Simulation summary

- ordered W$_{0.5}$Mo$_{0.5}$ (space group R$\bar{3}$m): DFT-PBE formation energy per atom 0.39 eV per atom
- RuNi3Si8 (space group Cmmm): MACE-MPA-0 (machine-learned potential) formation energy per atom -0.36 eV per atom